[DFT (r2SCAN)] 4H-SiC [P63mc], As on Si's site next to Mg on Si's site, 4H polytype, charge -1, C1 symmetry (remark: the structure may be metastable in r2SCAN): mean distance from Mg to 4 C neighbours (for the defect's Mg) = 2.078 Å, net spin moment = 0 μB